Relaxed structures from a DFT study of interstitial O near the interface of GeO2 on Ge(001)

They can include metastable forms and reference structures, such as a clean host or a free molecule. Learned potentials proposed many of the starting structures, and made any amorphous part.

A periodic cell (Ge248H12O127, charge -2), relaxed in HSE06:
387
Lattice="11.3532 11.3532 0 -11.3532 11.3532 0 0.4811 -0.3806 28.5721" pbc="T T T"
H -7.062 9.31 0.05
H 4.32 9.298 0.059
O -6.337 16.188 0.139
O 5.03 16.111 0.151
O 5.83 11.785 0.529
O -5.566 11.945 0.56
O -2.769 8.233 0.824
O -8.195 14.194 0.842
O -2.771 19.617 0.8
O 3.144 14.161 0.855
H -0.22 5.426 1.002
H -0.178 16.783 1.022
Ge 2.021 7.421 1.307
Ge -4.152 12.722 1.311
Ge 7.165 12.675 1.297
Ge 2.007 18.772 1.292
Ge -1.591 20.851 1.327
Ge -1.586 9.467 1.351
Ge -9.385 13.016 1.442
Ge -1.182 4.365 1.542
Ge -7.508 9.164 1.486
Ge 3.854 9.167 1.493
Ge 1.948 12.99 1.455
Ge -7.073 15.386 1.528
Ge 4.259 15.355 1.546
Ge -1.166 15.722 1.516
Ge -3.906 18.486 1.618
Ge -3.894 7.11 1.673
Ge 0.194 8.376 2.687
Ge -8.304 11.18 2.702
Ge -2.756 11.196 2.657
Ge 3.038 11.164 2.718
Ge 8.599 11.204 2.663
Ge 0.19 19.753 2.665
Ge 0.175 2.754 2.756
Ge 2.942 5.637 2.767
Ge -5.62 8.363 2.848
Ge -5.442 14.135 2.838
Ge 0.162 14.102 2.757
Ge 5.891 14.097 2.838
Ge 2.931 16.988 2.756
Ge 5.738 8.362 2.852
Ge -2.613 5.589 3.042
Ge -2.624 16.956 2.996
Ge -9.829 9.886 4.143
Ge -1.285 12.612 4.091
Ge 10.077 12.62 4.089
Ge 1.548 4.194 4.198
Ge -4.171 9.863 4.171
Ge 1.519 9.867 4.162
Ge 7.188 9.863 4.172
Ge -6.862 12.601 4.159
Ge 4.478 12.583 4.175
Ge 1.542 15.544 4.192
Ge -4.096 4.142 4.301
Ge 4.407 6.912 4.277
Ge -1.137 7.028 4.288
Ge -4.088 15.523 4.306
Ge 4.404 18.263 4.265
Ge -1.146 18.392 4.254
Ge -8.326 14.078 5.534
Ge 3.019 14.075 5.534
Ge -2.631 2.689 5.602
Ge -8.377 8.434 5.565
Ge 2.972 8.42 5.59
Ge -2.675 8.457 5.57
Ge -11.233 11.26 5.591
Ge 0.113 11.254 5.596
Ge -2.635 14.048 5.6
Ge -2.671 19.809 5.566
Ge 0.211 5.576 5.703
Ge 5.858 11.244 5.674
Ge -5.496 11.254 5.666
Ge -5.527 16.901 5.709
Ge 0.202 16.941 5.68
Ge 5.827 16.895 5.693
Ge -1.239 4.131 7.041
Ge -4.072 7.019 7.007
Ge -6.943 9.819 7.023
Ge -1.281 9.84 7.042
Ge 4.411 9.812 7.03
Ge -9.773 12.687 6.969
Ge 1.577 12.681 6.967
Ge -1.236 15.49 7.029
Ge 4.417 15.453 7.044
Ge -4.068 18.377 7.01
Ge 1.627 18.37 7.047
Ge -1.276 21.202 7.033
Ge 1.621 7.001 7.082
Ge -4.056 12.663 7.051
Ge 7.302 12.662 7.051
Ge -6.946 15.455 7.059
Ge -2.666 5.586 8.417
Ge -5.49 8.421 8.446
Ge 5.862 8.412 8.45
Ge -8.361 11.269 8.405
Ge 2.989 11.262 8.402
Ge 0.198 14.085 8.441
Ge -2.664 16.936 8.411
Ge 3.041 16.931 8.444
Ge 0.171 19.774 8.428
Ge 0.198 2.728 8.454
Ge 3.029 5.561 8.489
Ge 0.157 8.413 8.452
Ge -2.662 11.253 8.489
Ge 8.694 11.254 8.49
Ge -5.492 14.067 8.459
Ge 5.864 14.067 8.456
Ge -4.077 4.181 9.836
Ge -9.755 9.845 9.832
Ge 1.605 9.832 9.835
Ge 4.421 12.65 9.839
Ge -4.075 15.527 9.832
Ge 1.634 15.504 9.845
Ge -1.239 18.342 9.832
Ge -1.215 1.317 9.886
Ge 1.597 4.142 9.9
Ge -6.885 6.986 9.868
Ge -1.259 6.981 9.867
Ge 4.47 6.983 9.883
Ge -4.091 9.837 9.902
Ge 7.26 9.838 9.889
Ge -6.942 12.661 9.853
Ge -1.209 12.662 9.873
Ge -2.641 2.788 11.248
Ge -8.309 8.446 11.247
Ge -2.633 14.13 11.233
Ge 0.208 16.926 11.221
Ge 0.207 -0.121 11.292
Ge 3.047 2.734 11.32
Ge 5.878 5.549 11.294
Ge -5.487 5.556 11.298
Ge 0.173 5.579 11.293
Ge -2.656 8.409 11.31
Ge 3.05 8.441 11.263
Ge 8.707 8.402 11.265
Ge 0.219 11.235 11.276
Ge 5.787 11.23 11.288
Ge -5.546 11.261 11.295
Ge 3.05 14.089 11.279
Ge 1.634 7.009 12.645
Ge 7.211 12.75 12.573
Ge -4.126 12.765 12.611
Ge -1.152 15.489 12.65
Ge 1.62 18.363 12.612
Ge 1.643 1.271 12.718
Ge -1.234 4.164 12.732
Ge -4.1 6.985 12.718
Ge 7.3 6.977 12.672
Ge -1.172 9.804 12.7
Ge 10.137 9.811 12.694
Ge 1.688 12.611 12.677
Ge 4.46 15.496 12.737
Ge 4.444 4.178 12.757
Ge -6.945 9.841 12.759
Ge 4.422 9.817 12.788
Ge -2.688 11.317 13.9
Ge 8.621 11.327 13.908
Ge 0.263 14.019 14.041
Ge -2.562 16.93 14.007
Ge 0.245 2.712 14.094
Ge -2.654 5.614 14.142
Ge 3.05 5.671 14.131
Ge 5.842 8.302 14.13
Ge 0.339 8.433 14.141
Ge 2.992 16.96 14.067
Ge 0.249 19.718 14.106
Ge -5.544 8.386 14.158
Ge -5.499 14.095 14.18
Ge 5.874 14.06 14.174
Ge -8.349 11.233 14.259
Ge 2.971 11.216 14.257
Ge -3.997 9.863 15.342
Ge 7.263 9.881 15.311
Ge -1.181 12.538 15.365
Ge 10.072 12.629 15.366
Ge -3.862 15.464 15.443
Ge 1.646 4.186 15.478
Ge -1.132 6.999 15.48
Ge 1.648 15.471 15.454
Ge -1.175 18.294 15.508
Ge -4.065 4.188 15.562
Ge 4.523 12.567 15.634
Ge 4.276 18.389 15.609
Ge 4.154 7.277 15.664
Ge -6.849 12.611 15.652
Ge 1.542 21.133 15.688
Ge 1.79 9.63 15.813
Ge 9.128 8.916 16.512
Ge -2.1 8.952 16.56
O -4.323 16.726 16.61
Ge -0.277 10.714 16.673
Ge 10.865 10.758 16.692
Ge -2.363 2.927 16.797
Ge -2.289 14.167 16.761
Ge 3.323 3.052 16.885
Ge 0.015 5.34 16.864
Ge -5.333 11.127 16.899
Ge 3.347 14.367 16.878
Ge 0.015 16.607 16.851
Ge 5.643 16.819 16.874
Ge 5.873 10.983 16.967
Ge 5.388 5.73 17.116
O -1.202 4.132 17.319
O -1.141 15.367 17.326
O -6.691 15.473 17.306
Ge 2.915 19.758 17.259
O 4.515 15.581 17.463
Ge 2.564 7.881 17.665
H -4.473 11.979 17.833
H 6.774 11.826 17.883
O -2.84 8.628 18.146
O 8.358 8.668 18.102
H 0.589 5.8 18.192
O -5.024 6.429 18.203
H 0.612 17.029 18.174
O -0.445 11.499 18.29
O 10.872 11.51 18.313
O -2.949 13.559 18.296
O 8.506 13.555 18.341
O 2.562 2.578 18.413
Ge 4.407 9.539 18.39
Ge -6.688 9.728 18.374
O 2.512 13.849 18.356
O 2.028 18.807 18.547
O 5.614 6.311 18.784
O 3.827 11.032 19.215
O -7.428 11.083 19.247
O 2.189 7.18 19.427
O -0.749 18.835 19.393
O -5.903 8.737 19.623
O 6.811 15.314 19.581
Ge -2.241 19.749 19.636
O -0.706 7.401 19.704
Ge -2.161 8.371 19.723
O 5.459 8.905 19.74
O 1.024 9.632 19.714
O -4.507 15.406 19.674
O 1.049 21.058 19.738
Ge -5.035 7.232 19.755
Ge -3.079 14.402 19.806
Ge 8.297 14.404 19.838
Ge 0.899 19.327 19.789
Ge -0.282 10.774 19.853
Ge 11.043 10.792 19.879
Ge 2.642 14.304 20.028
Ge 2.691 3.059 20.078
Ge 6.164 7.362 20.066
O -1.631 15.287 20.149
O -1.669 4.023 20.232
Ge 0.894 7.962 20.225
O 3.889 15.505 20.211
O 3.944 4.257 20.273
O -1.724 9.927 20.404
O 9.621 9.896 20.391
O 1.193 3.8 20.541
O -3.473 7.536 20.495
O 7.87 7.541 20.49
O 1.184 15.104 20.523
Ge 5.524 15.766 20.691
Ge -5.776 15.845 20.797
O -5.737 6.135 20.94
Ge 3.964 11.54 20.854
Ge -7.365 11.602 20.893
O 0.183 12.024 20.949
O 0.146 0.704 20.953
O 2.931 12.929 21.045
O -8.39 12.993 21.055
O -3.314 13.265 21.11
O 8.039 13.275 21.141
Ge -0.335 3.941 21.349
O -5.725 12.004 21.332
O 5.6 12.014 21.274
Ge -0.354 15.174 21.317
O 5.783 6.16 21.377
O 1.215 18.849 21.439
O -7.851 10.267 21.898
O 3.478 10.261 21.928
O 0.977 7.951 21.965
Ge -4.761 13.243 22.079
Ge 6.55 13.24 22.052
O 5.857 14.845 22.135
O -0.374 5.457 22.16
O -5.493 14.82 22.189
O -0.461 16.675 22.153
O 5.602 8.392 22.48
Ge -0.09 1.094 22.63
O -0.63 2.744 22.578
O -5.711 8.389 22.628
Ge -0.075 12.368 22.631
O -0.66 14.005 22.567
Ge 0.369 18.051 22.75
Ge 0.311 6.77 23.04
Ge -6.959 9.512 23.179
Ge 4.394 9.477 23.175
O -1.194 11.216 23.258
O 10.113 11.327 23.253
Ge 6.018 7 23.514
O -0.996 18.87 23.523
O 1.326 1 23.649
O 3.373 2.931 23.636
O 3.401 14.235 23.637
O -3.707 17.652 23.584
O 1.322 12.334 23.679
O -4.338 12.842 23.707
O 6.937 12.866 23.695
O -3.774 6.33 23.829
Ge -5.325 7.15 23.823
O -1.086 7.491 23.819
O 4.532 6.06 23.882
O 1.622 17.662 23.909
H 3.829 3.694 24.003
H 3.876 14.979 24.019
O 4.572 17.498 23.99
O 1.602 6.272 24.11
O 3.217 8.601 24.117
O -8.166 8.652 24.1
O -6.32 10.81 24.155
O 5.041 10.757 24.169
Ge -2.206 18.016 24.493
Ge 2.092 2.256 24.586
Ge 3.162 6.931 24.601
O -3.432 10.339 24.596
O 7.922 10.372 24.578
Ge -4.782 11.442 24.628
Ge 6.554 11.453 24.618
Ge 2.089 13.61 24.584
Ge 3.104 18.327 24.558
Ge -2.264 6.616 24.757
O 0.927 3.501 24.92
Ge -1.824 11.021 24.878
Ge 9.521 11.064 24.878
O 0.963 14.905 24.869
O 5.954 8.044 24.971
O -1.363 16.588 25.069
O -1.402 5.159 25.197
O -5.398 8.201 25.23
O 10.431 9.776 25.602
O -0.99 9.732 25.684
H -1.837 12.316 25.665
H 9.494 12.327 25.715
Ge -0.16 15.671 25.939
O -2.723 18.937 25.894
Ge -0.139 4.279 26.031
O -8.557 12.881 26.005
O 2.764 12.919 26.038
O -2.752 7.513 26.178
O 3.123 6.726 26.343
O -4.927 12.011 26.275
O 6.4 12.014 26.267
O 3.014 18.107 26.288
Ge 6.972 7.927 26.352
O 1.62 10.276 26.433
O -9.697 10.235 26.475
Ge -4.382 7.979 26.61
O -0.998 14.37 26.769
O -0.967 2.982 26.87
Ge 0.165 9.457 26.927
Ge 0.147 20.835 26.916
O 0.504 7.756 26.96
O 0.426 19.127 27
Ge -8.717 11.531 27.073
Ge 2.618 11.54 27.071
O 0.853 5.116 27.209
O 6.342 6.553 27.212
O 0.79 16.487 27.171
O 6.758 9.373 27.308
O -5.099 6.607 27.402
O 4.151 10.796 27.45
Ge 1.685 17.985 27.441
Ge 1.752 6.62 27.451
O -4.516 9.453 27.524
O -7.178 10.802 27.457
Ge 5.894 10.893 27.493
Ge -5.442 10.955 27.549
O -3.245 4.371 27.671
O -3.246 15.697 27.665
Ge -2.034 3.224 28.245
Ge -1.997 14.583 28.2
O 10.808 9.967 28.448
Ge -4.419 16.778 28.402
Ge -4.43 5.394 28.478
O -0.485 9.91 28.485
O -9.573 12.039 28.503
O 1.765 12.01 28.517
O -2.734 13.017 28.543
O 8.55 13.021 28.536
